{"compound": "splitting of surface-bound CH3CH2OH into surface-bound CH3CHOH and H on the molybdenum (110) surface already carrying 2.3 cyclopentadienyl ligands per square nanometer", "system": "1.75 nm² cell", "method": "r²SCAN+rVV10//rev-vdW-DF2", "remark": "the same calculation in rev-vdW-DF2 missed its lab check on clean surfaces' barriers; any barrier to entering the layer is left out", "TS energy vs. gas-phase reactant [eV]": -0.08}
{"compound": "reaction Ru(CH2CHCHCH2)(PhEt)* → Ru(cyclo[C(CHCH3)CHCHCHCHCH])(CH2CHCHCH2)* + H* on Ru(0001) precovered with 7.5 CO per nm²", "system": "1.59 nm² cell, PhEt: ethylbenzene", "method": "rev-vdW-DF2", "remark": "this method missed its lab check on clean surfaces' barriers", "TS energy vs. gas-phase reactant [eV]": -1.51, "coverage-induced shift of the transition-state energy from its clean-surface value, both relative to the gas phase [eV]": 1.41}
{"compound": "dissociation of adsorbed Ir(CH2CHCH2)3 to adsorbed Ir(CH2CHCH2)2 and CH2CHCH2 on the Ir(111) surface with NH preadsorbed at a coverage of 3.7 nm⁻²", "system": "1.61 nm² cell", "method": "r²SCAN+rVV10//rev-vdW-DF2", "remark": "the same calculation in rev-vdW-DF2 missed its lab check on clean surfaces' barriers; counts from the reactant's rearranged layer; the top may be too high, as its layer is in a higher form than the reactant's; the search may have missed a lower arrangement of the layer; any barrier to entering the layer is left out; DFT didn't follow the whole path; the saddle is mainly another motion than the bond's breaking", "TS energy vs. gas-phase reactant [eV]": -0.19}